Computed values

lithium hydride (#194), temperature: 600, bands: hse06, carriers: holes, doping: 20 by phonons at Γ and the response to a field (r2SCAN) => static permittivity, as AMSET was given it 12.4, polar phonon's effective energy 138 meV
Lu₂MgSe₄ (#166), temperature: 300, bands: hse06, carriers: holes, doping: 19 by phonons at Γ and the response to a field (r2SCAN+rVV10) => static permittivity, as AMSET was given it 13.6, polar phonon's effective energy 28 meV
InSi₂SCl (#156), temperature: 300, bands: hse06, carriers: electrons, doping: 19 by phonons at Γ and the response to a field (r2SCAN+rVV10) => static permittivity, as AMSET was given it 7.7, polar phonon's effective energy 30 meV
β-InSe (P63/mmc) by phonons at Γ and the response to a field (r2SCAN+rVV10) => static permittivity, as AMSET was given it 9.5, polar phonon's effective energy 26 meV
alpha-TeO2 (P41212), temperature: 300, bands: hse06, carriers: holes, doping: 19 by phonons at Γ and the response to a field (r2SCAN) => static permittivity, as AMSET was given it 21.2, polar phonon's effective energy 50 meV
AgScTe2 (R-3m), temperature: 600, bands: hse06, carriers: electrons, doping: 19 by phonons at Γ and the response to a field (r2SCAN+rVV10) => static permittivity, as AMSET was given it 28.2, polar phonon's effective energy 19 meV
NaBeN (P4/nmm), temperature: 300, carriers: electrons, doping: 19 by phonons at Γ and the response to a field (r2SCAN+rVV10) => static permittivity, as AMSET was given it 10.2, polar phonon's effective energy 74 meV
lithium iodide (#129), temperature: 300, bands: hse06, carriers: holes, doping: 19 by phonons at Γ and the response to a field (r2SCAN+rVV10) => static permittivity, as AMSET was given it 5.2, polar phonon's effective energy 41 meV
GaPN₂ (#9) by phonons at Γ and the response to a field (r2SCAN) => static permittivity, as AMSET was given it 8.8, polar phonon's effective energy 66 meV
YAgTe₂ (#164), temperature: 300, carriers: holes, doping: 19 by phonons at Γ and the response to a field (r2SCAN+rVV10) => static permittivity, as AMSET was given it 22.2, polar phonon's effective energy 17 meV
KGaSbH (#156), temperature: 600, bands: hse06, carriers: electrons, doping: 19 by phonons at Γ and the response to a field (r2SCAN) => static permittivity, as AMSET was given it 11.0, polar phonon's effective energy 26 meV
YHTe (#187), temperature: 300, bands: hse06, carriers: electrons, doping: 19 by phonons at Γ and the response to a field (r2SCAN) => static permittivity, as AMSET was given it 15.6, polar phonon's effective energy 40 meV
PdPtSBr₂ (#8), temperature: 300, bands: hse06, carriers: electrons, doping: 19 by phonons at Γ and the response to a field (r2SCAN+rVV10) => static permittivity, as AMSET was given it 9.6, polar phonon's effective energy 11 meV
KHoS2 (R-3m), temperature: 300, carriers: holes, doping: 19 by phonons at Γ and the response to a field (PBEsol) => static permittivity, as AMSET was given it 12.3, polar phonon's effective energy 35 meV
PbSn₁₁N₁₆ (#115), temperature: 300, bands: hse06, carriers: electrons, doping: 19 by phonons at Γ and the response to a field (r2SCAN) => static permittivity, as AMSET was given it 16.5, polar phonon's effective energy 73 meV
CuSiPS (#29), temperature: 300, bands: hse06, carriers: holes, doping: 19 by phonons at Γ and the response to a field (r2SCAN) => static permittivity, as AMSET was given it 11.2, polar phonon's effective energy 47 meV
digold sulfide (#224), temperature: 300, carriers: holes, doping: 19 by phonons at Γ and the response to a field (r2SCAN+rVV10) => static permittivity, as AMSET was given it 7.0, polar phonon's effective energy 12 meV
ScHI₂ (#160), temperature: 300, carriers: holes, doping: 19 by phonons at Γ and the response to a field (r2SCAN+D4) => static permittivity, as AMSET was given it 10.1, polar phonon's effective energy 42 meV
InGa₂AsTe₃ (#8), temperature: 300, bands: hse06, carriers: holes, doping: 19 by phonons at Γ and the response to a field (r2SCAN+rVV10) => static permittivity, as AMSET was given it 13.6, polar phonon's effective energy 21 meV
Be2GeO4 (P-1), temperature: 300, bands: hse06, carriers: electrons, doping: 19 by phonons at Γ and the response to a field (r2SCAN) => static permittivity, as AMSET was given it 6.9, polar phonon's effective energy 82 meV
1T-stannic selenide (#164) by phonons at Γ and the response to a field (r2SCAN+rVV10) => static permittivity, as AMSET was given it 16.6, polar phonon's effective energy 27 meV
pre-perovskite lead(II) titanate, temperature: 300, bands: hse06, carriers: holes, doping: 19 by phonons at Γ and the response to a field (r2SCAN+rVV10) => static permittivity, as AMSET was given it 41.1, polar phonon's effective energy 46 meV
KNaNb₂N₄ (#82), temperature: 300, bands: hse06, carriers: holes, doping: 19 by phonons at Γ and the response to a field (r2SCAN) => static permittivity, as AMSET was given it 14.8, polar phonon's effective energy 56 meV
Cs3Bi2Br9 (P-3m1), temperature: 300, bands: hse06, carriers: holes, doping: 19 by phonons at Γ and the response to a field (r2SCAN+rVV10) => static permittivity, as AMSET was given it 9.5, polar phonon's effective energy 14 meV